WTa35N18 (space group Cm, monoclinic) was studied in r2SCAN, where its mass per unit volume equals 15.71 g/cc, its energy relative to the most stable decomposition products equals 20 meV per atom, its atomization energy per atom equals 7.91 eV/atom and its total density of states (TDOS) at E_F equals 0.30 per eV per atom.
CuPaC (space group P4_2/mmc, tetragonal) (without spin polarization) was studied in r2SCAN, where its mass per unit volume equals 10.93 g/cc, its atomization energy per atom equals 6.03 eV/atom and its total density of states (TDOS) at E_F equals 1.075 per eV per atom.
Within r2SCAN+rVV10, Nd2As3Se (space group P21/m) is found to have a mass per unit volume of 6.96 g/cc, an energy relative to the most stable decomposition products of 60 meV per atom and a total density of states (TDOS) at E_F of 0.23 per eV per atom.
SrPdS2O6 (space group P-1, triclinic) was studied in r2SCAN+rVV10, where its mass per unit volume equals 3.64 g/cc, its energy relative to the most stable decomposition products equals 128 meV per atom and its atomization energy per atom equals 4.70 eV/atom.
Sn2Hf3C2 (space group R-3m, rhombohedral) was studied in r2SCAN, where its mass per unit volume equals 11.08 g/cc, its atomization energy per atom equals 6.56 eV/atom and its total density of states (TDOS) at E_F equals 0.252 per eV per atom.
Within r2SCAN, Mn5Si2 (space group Ibam, orthorhombic) is found to have a mass per unit volume of 6.08 g/cc, an energy relative to the most stable decomposition products of 35 meV per atom, an atomization energy per atom of 3.91 eV/atom and a total density of states (TDOS) at E_F of 0.52 per eV per atom. In experiments on Mn5Si2 (low-temperature, Mn5Si2 type, P41212), the density is 6.353 g/cm³.
ZnGeP2 (space group P-4m2, tetragonal) was studied in r2SCAN, where its mass per unit volume equals 4.18 g/cc, its energy relative to the most stable decomposition products equals 28 meV per atom and its atomization energy per atom equals 3.29 eV/atom. Measurements on ZnGeP2 (chalcopyrite, I-42d) find a density of 4.17 g/cm³.
Within r2SCAN, Ti4BaN4 (space group P-42m, tetragonal) is found to have a mass per unit volume of 4.64 g/cc, an energy relative to the most stable decomposition products of 296 meV per atom, an atomization energy per atom of 5.86 eV/atom and a total density of states (TDOS) at E_F of 0.62 per eV per atom.
Pt2Er (space group Fd-3m, cubic) was studied in r2SCAN, where its mass per unit volume equals 16.88 g/cc, its energy relative to the most stable decomposition products equals 58 meV per atom and its total density of states (TDOS) at E_F equals 0.53 per eV per atom.
Within r2SCAN, W31N48 (space group P-31m, trigonal) is found to have a mass per unit volume of 12.20 g/cc, an energy relative to the most stable decomposition products of 84 meV per atom, an atomization energy per atom of 6.51 eV/atom and a total density of states (TDOS) at E_F of 0.22 per eV per atom.
Al2Si2O7 (space group P2_1/c, monoclinic) was studied in r2SCAN, where its mass per unit volume equals 3.58 g/cc, its energy relative to the most stable decomposition products equals 52 meV per atom and its atomization energy per atom equals 6.41 eV/atom. In the lab, Al2Si2O7 (metakaolinite) shows a density of 2.6 g/cm³ (298 K).
BiPt63 (space group Fm-3m, cubic) was studied in r2SCAN, where its mass per unit volume equals 21.04 g/cc, its energy relative to the most stable decomposition products equals 16 meV per atom, its atomization energy per atom equals 5.62 eV/atom and its total density of states (TDOS) at E_F equals 1.66 per eV per atom.
Within r2SCAN, Sn2InCuIr2Ta2Hf (space group Imm2, orthorhombic) is found to have a mass per unit volume of 12.51 g/cc, an energy relative to the most stable decomposition products of 56 meV per atom and an atomization energy per atom of 5.94 eV/atom.
Sn7GeO16 (space group Immm, orthorhombic) was studied in r2SCAN, where its mass per unit volume equals 6.84 g/cc, its energy relative to the most stable decomposition products equals 20 meV per atom and its atomization energy per atom equals 4.85 eV/atom.
Zr3Sb4 (space group I-43d, cubic) was studied in r2SCAN+rVV10, where its mass per unit volume equals 7.59 g/cc, its energy relative to the most stable decomposition products equals 145 meV per atom, its atomization energy per atom equals 4.78 eV/atom and its total density of states (TDOS) at E_F equals 0.22 per eV per atom.
Within r2SCAN, Hg2CaO2 (space group P6_3/mmc, hexagonal) is found to have a mass per unit volume of 8.02 g/cc, an energy relative to the most stable decomposition products of 32 meV per atom and an atomization energy per atom of 3.24 eV/atom.
Within r2SCAN, MgCa6O7 (space group R-3m, rhombohedral) is found to have a mass per unit volume of 3.41 g/cc and an atomization energy per atom of 5.57 eV/atom.
Within optB86b-vdW, SnZnBrF3 (space group R3m, rhombohedral) is found to have a mass per unit volume of 3.60 g/cc and an energy relative to the most stable decomposition products of 83 meV per atom.
MoO3 (space group P6_322, hexagonal) was studied in r2SCAN, where its mass per unit volume equals 4.07 g/cc, its energy relative to the most stable decomposition products equals 17 meV per atom and its atomization energy per atom equals 5.59 eV/atom. Experiment gives MoO3 (molybdite, Pnma) a density of 4.72 g/cm³. Experiment gives MoO3 (orthorhombic, Pnma) a cohesive energy of 2136 kJ/mol (atomization energy at 0 K).
ReMo5AsTe7 (space group P-1, triclinic) was studied in r2SCAN, where its mass per unit volume equals 7.52 g/cc, its energy relative to the most stable decomposition products equals 60 meV per atom, its atomization energy per atom equals 4.12 eV/atom and its total density of states (TDOS) at E_F equals 0.42 per eV per atom.
Within r2SCAN, TaSbO4F2 (space group C2, monoclinic) is found to have a mass per unit volume of 6.22 g/cc, an energy relative to the most stable decomposition products of 4 meV per atom and an atomization energy per atom of 5.47 eV/atom.
Cr10Rh3Al2 (space group I4/mmm) was studied in r2SCAN, where its mass per unit volume equals 7.20 g/cc, its atomization energy per atom equals 4.04 eV/atom and its total density of states (TDOS) at E_F equals 0.486 per eV per atom.
WLaO4 (space group Cmc2_1, orthorhombic) was studied in r2SCAN, where its mass per unit volume equals 7.89 g/cc, its energy relative to the most stable decomposition products equals 48 meV per atom, its atomization energy per atom equals 6.84 eV/atom and its total density of states (TDOS) at E_F equals 0.22 per eV per atom.
Ti3CN (space group P3_112, trigonal) was studied in r2SCAN, where its mass per unit volume equals 4.83 g/cc, its energy relative to the most stable decomposition products equals -6 meV per atom, its atomization energy per atom equals 6.61 eV/atom and its total density of states (TDOS) at E_F equals 0.36 per eV per atom.